Simulation summary

1. Zr4InC2 in Cmcm: r2SCAN meta-GGA fraction of the positive contribution to thermal expansion canceled by modes with negative Grüneisen parameters at 300 K (r2SCAN) 0.00 %, mean linear thermal expansion coefficient at 300 K within the full quasi-harmonic approximation (r2SCAN) 7.1 10⁻⁶/K
2. Sc3NiSi3 in No. 12: r2SCAN meta-GGA fraction of the positive contribution to thermal expansion canceled by modes with negative Grüneisen parameters at 300 K (r2SCAN) 0.00 %, mean linear thermal expansion coefficient at 300 K within the full quasi-harmonic approximation (r2SCAN) 10.1 10⁻⁶/K, absolute difference between the r2SCAN mean linear thermal expansion coefficient at 300 K and 21 × 10⁻⁶/K 11.3 10⁻⁶/K